one N2 molecule on free-standing monolayer 1H-MoS2 with a vacancy of one Mo and all its six S neighbours (chemisorbed) was studied in rev-vdW-DF2 on r2SCAN+rVV10 geometries (remark: one such state, which may not be the lowest), where its maximum magnitude of an atomic moment opposed to the main moment, PAW-sphere integrated equals 0.35 Bohr magnetons and its maximum atomic magnetic moment, absolute value integrated over the PAW sphere equals 0.36 Bohr magnetons.
Within rev-vdW-DF2 on r2SCAN+rVV10 geometries, a lone HF molecule on free-standing graphene with a one-ring nanopore of six missing atoms (dissociative chemisorption state) (remark: one such state, which may not be the lowest) is found to have a maximum magnitude of an atomic moment opposed to the main moment, PAW-sphere integrated of 0.52 Bohr magnetons and a maximum atomic magnetic moment, absolute value integrated over the PAW sphere of 0.53 Bohr magnetons.